## orthorhombic CoNbTi2Hf3Sb2 in Amm2, no. 38
DFT-r2SCAN results
mean distance from Nb to its 13 nearest neighbours: 3.120 Å

## Y4Hf2As5P in Cm
DFT-r2SCAN results
volume: 22.4 Å³/atom

## monoclinic GaNi4Ta(010) surface in C2/m, no. 12, d_slab = 15.5 Å
DFT-r2SCAN results
mean distance to the nearest neighbour: 2.510 Å
distance between the film's outermost nuclei: 14.20 Å
shortest distance between two atoms: 2.463 Å

## CaAu2Al in Pnma, (100) surface, 11.2 Å film
vdW-DF2 results
work function: 4.52 eV

## triclinic InBiTe3 in P-1, no. 2, neutral vacancy on the tellurium sublattice (V_Te) (next to 1 In), supercell size: 30 atoms, reference: pure elements
PET-OMAD-S+D3(BJ) (machine-learned potential) results
formation energy: 0.51 eV

## Ta4Se3S3 in Pm
BEEF-vdW results
volume: 19.4 Å³/atom

## monoclinic zirconia(110) surface in P21/c, no. 14, d_slab = 7.3 Å
DFT-r2SCAN results
surface energy: 1.40 J/m2
observed: ZrO2 (monoclinic, P21/c): mean surface energy = 2.9 J/m² (surface enthalpy, hydrated surface, averaged over facets, calorimetry on nanoparticles)

## tetragonal Ga5CuCo4(110) surface in P4/mmm, no. 123, d_slab = 4.0 Å
PBEsol+DMFT results
largest lasting moment of a d shell in the paramagnet: 0.982 μB
largest instantaneous moment of a d shell: 1.598 μB
mass enhancement of the quasiparticles: 3.243

## Mg6Sn5Bi in C2/m, Ge substituting for Sn (site 3 of 3), 1 in 10
DFT-PBEsol results
density of states within about 0.4 eV of the Fermi level: 0.412 states/eV per atom

## tetragonal Fe2YGeP in I4mm, no. 107
DFT (LDA) results
density of states within about 0.4 eV of the Fermi level: 0.670 states/eV per atom

## tetragonal Ag4Si(110) surface in P-421c, no. 114, d_slab = 7.7 Å
DFT (LDA) results
remark: doubtful
density of states within about 0.2 eV of the Fermi level: 0.254 states/eV per atom

## hexagonal Mo3ZrHf2N6(10-10) surface in P-62m, no. 189, d_slab = 4.4 Å
PET-OMat-S (machine-learned potential) results
surface energy: 1.90 J/m2

## hexagonal In5AlZr12N6 in P-62m, no. 189
DFT-PBEsol results
formation energy: -1.23 eV/atom

## trigonal Co3ZrSc2 in P-3m1, no. 164
DFT-r2SCAN results
density of states within about 0.4 eV of the Fermi level: 0.404 states/eV per atom
spin polarisation near the Fermi level: 33.89 %
largest spin moment on one atom: 1.192 μB

## LiNbO3-type zinc metastannate in R3c, no. 161, palladium dopant on a tin site (Pd_Sn), sublattice concentration 1/8
DFT-r2SCAN results
substitution energy: 4.49 eV

## τ-manganese aluminum in P4/mmm, no. 123, cadmium dopant on an aluminum site (Cd_Al), sublattice concentration 1/16
WC results
density of states within about 0.4 eV of the Fermi level: 0.624 states/eV per atom
spin polarisation near the Fermi level: -35.43 %
largest spin moment on one atom: 2.565 μB

## perovskite CrInO3(001) surface, d_slab = 10.3 Å
DFT-PBEsol results
remark: not the ground state
largest spin moment on one atom: 2.446 μB

## LiVTiSe4 in Cm, (010) surface, 3.5 Å film
DFT-HSE06 results
calculated band gap: 1.82 eV

## tetragonal Pt2PuSi2 in P4/nmm, no. 129
DFT-HSE06 results
remark: not the ground state
density of states within about 0.2 eV of the Fermi level: 0.373 states/eV per atom
spin polarisation near the Fermi level: -2.15 %
largest spin moment on one atom: 4.929 μB

## L12 CuAu3, beryllium dopant on a gold site (Be_Au), sublattice concentration 1/24
DFT-r2SCAN results
lattice constant a: 3.994 Å
mean distance from the doped site to its 12 nearest neighbours: 2.749 Å
change in volume per atom: -1.378 %

## orthorhombic Sc2YLaO6 in Pmn21, no. 31, neutral scandium on the yttrium site (Sc_Y), supercell of 40 atoms
HISS results
calculated widest gap near the Fermi level: 7.000 eV
calculated gap between filled and empty levels: 7.000 eV

## orthorhombic VMoW2Se8 in Pmm2, no. 25, neutral vacancy on the tungsten sublattice (v_W) (site 1 of 2), supercell of 24 atoms
r2SCAN+rVV10 results
remark: doubtful: a missing or small moment may come from starting with too little spin, or none
density of states within about 0.4 eV of the Fermi level: 0.609 states/eV per atom

## orthorhombic PdPt2B(100) surface in Cmcm, no. 63, d_slab = 8.4 Å
DFT-HSE06 results
remark: doubtful: it includes the strain energy of another functional's geometry
surface energy: 1.66 J/m2

## monoclinic Ba2GeP2 in P21/c, no. 14, indium dopant on a germanium site (In_Ge), sublattice concentration 1/8
r2SCAN+D3(BJ) results
calculated gap between filled and empty levels: 0.269 eV

## NiAs-type MgTe in P63/mmc, Sn substituting for Te, 1 in 36
DFT-r2SCAN results
substitution energy: 3.55 eV

## monoclinic ZrSn2F8 in C2/m, no. 12
DFT (LDA) results
remark: doubtful: it includes the strain energy of another functional's geometry
formation energy: -3.11 eV/atom

## Ti4SnSiN2 in P-6m2, O substituting for N, 1 in 8
HISS results
density of states within about 0.4 eV of the Fermi level: 0.424 states/eV per atom

## monoclinic K2HOCl in P21/m, no. 11
SevenNet-0 (machine-learned potential) results
remark: without LO-TO splitting
highest zone-center phonon frequency: 3685 cm-1

## orthorhombic Mn2Cr3V3 in Pmmm, no. 47
rev-vdW-DF2 results
density of states within about 0.4 eV of the Fermi level: 0.624 states/eV per atom

## NaTi5Se8 in C2/m, neutral Se interstitial, 28-atom cell
DFT-r2SCAN results
density of states within about 0.4 eV of the Fermi level: 0.627 states/eV per atom

## tetragonal AlIrSc2(110) surface in P4/mmm, no. 123, d_slab = 11.6 Å
PET-OMat-S (machine-learned potential) results
surface energy: 1.33 J/m2

## PbTe, (11-20) film, about 11 Å thick, with Hg for the outermost Pb
DFT (LDA) results
electron affinity: 4.87 eV